Simulation summary

We ran PBEsol ΔSCF on r2SCAN+rVV10 geometries on a C atom (in C9H24HfN3; bonded to 3 H and C; one of 3 alike) of the adsorbed product of the step O-H* + Hf(NEtMe)4 → O-Hf(NEtMe)3* + HNEtMe on hydroxylated α-cristobalite SiO2(101) (single silanols, 4.9 OH/nm²) (coverage 0.61 per nm²) (remark: its lab check passed, but had no case like this; the product may have lower forms) and found that its core-level C 1s binding energy (from the vacuum level of the adsorbate-free surface, calibrated to one measured line) is 289.88 eV.